According to PBEsol ΔSCF on r2SCAN+rVV10 geometries, a surface Ru atom (bonded to 6 Al and 4 Ru, and to N of the adsorbate; 0.2 Å above the adsorbate-free surface's top heavy atom) beside reacted N2O (split into N2 (on Ru) and O (on Al and Ru)) on pristine RuAl (110) facet (adsorbate coverage of 1.00 per nm²) (remark: its lab check passed, but had no case like this; other products may be lower) has a Ru 3d5/2 CLS relative to the substrate component of 0.43 eV.